With DFT-PBE, we obtain for rock-salt BaSe a lattice parameter a of 6.671 Å, a volumetric mass density of 4.839 g/cm^3, a mean nearest-neighbour (NN) spacing of 3.336 Å and a minimum nearest-neighbour distance of 3.336 Å. When BaSe (Fm-3m) is measured, a = 6.61 Å (rock salt, X-ray diffraction) and the density is 5.02 g/cm³ (B1).
Calculations on Mn substituting for Nb in D022 NbAl3 (space group I4/mmm) (11.1% Mn) with DFT-PBEsol yield a lattice parameter a of 3.818 Å, a lattice parameter c of 8.503 Å, a mean dopant–neighbour distance over the 12 closest atoms of 2.770 Å and a relative change in mean atomic volume of -1.027 %.
With DFT-PBEsol, we obtain for Ge4SSeTe2 (space group Cm) a lattice parameter a of 13.28 Å, a length of lattice vector b of 4.024 Å, a lattice parameter c of 7.106 Å, a volumetric mass density of 5.833 g/cm^3, a mean nearest-neighbour (NN) spacing of 2.647 Å and a conventional-cell β of 99.91 deg.
Calculations on ordered Al0.5In0.5GaO3 (space group R3) with DFT (r2SCAN) yield a lattice parameter a of 5.063 Å and a lattice parameter c of 13.63 Å.
With DFT-PBE, we obtain for Ga2NAs (space group R3m) a lattice parameter a of 3.633 Å and a lattice parameter c of 18.25 Å.
With DFT-PBEsol, we obtain for Co(Ni) in half-Heusler TiNiSi (12.5% Co) a lattice parameter a of 5.517 Å, a mean dopant–neighbour distance over the 8 closest atoms of 2.370 Å and a relative change in mean atomic volume of 0.118 %.
Calculations on Fe3CoNi2 (space group Pmmm) with DFT-PBE yield a lattice parameter a of 2.517 Å, a length of lattice vector b of 3.547 Å, a lattice parameter c of 7.615 Å, a volumetric mass density of 8.399 g/cm^3, a mean nearest-neighbour (NN) spacing of 2.516 Å and a minimum nearest-neighbour distance of 2.516 Å.
Calculations on P(Te) (next to 3 Ag and 1 As) in AgCuAs2Te2 (space group Pmn2_1) (1 in 8) with DFT-PBE yield a lattice parameter a of 4.276 Å, a length of lattice vector b of 12.63 Å, a lattice parameter c of 5.963 Å, a mean dopant–neighbour distance over the 4 closest atoms of 2.393 Å and a relative change in mean atomic volume of -2.911 %.
With DFT (r2SCAN), we obtain for Si(Al) (site 1 of 2) in Al2BP3 (space group P3m1) (1 in 8) a lattice parameter a of 3.641 Å, a lattice parameter c of 9.032 Å, a mean dopant–neighbour distance over the 4 closest atoms of 2.235 Å and a relative change in mean atomic volume of -1.645 %.
Calculations on NiFe (space group C2/m) with DFT-PBE yield a lattice parameter a of 4.359 Å, a length of lattice vector b of 2.515 Å, a lattice parameter c of 4.382 Å, a volumetric mass density of 8.393 g/cm^3, a mean nearest-neighbour (NN) spacing of 2.515 Å and a Ni–neighbour distance averaged over the 12 closest atoms of 2.521 Å. When NiFe (tetrataenite, P4/mmm) is measured, the density is 8.28 g/cm³.
With DFT-PBE, we obtain for spinel CdCr2S4 (space group Fd-3m) a lattice parameter a of 10.31 Å, a volumetric mass density of 4.177 g/cm^3, a mean nearest-neighbour (NN) spacing of 2.437 Å and a Cr–neighbour distance averaged over the 6 closest atoms of 2.424 Å. As measured, it has a = 10.243 Å (spinel) and a density of 4.243 g/cm³ (spinel, 298 K).
Calculations on Au(Ag) in CoAgAl2 (space group P4/mmm) (under -3% of biaxial strain in the (001) plane (on the ordered crystal's own axes), 1 in 8) with DFT-PBEsol yield a lattice parameter a of 2.764 Å, a lattice parameter c of 7.032 Å, a mean dopant–neighbour distance over the 12 closest atoms of 2.819 Å and a relative change in mean atomic volume of -0.125 %.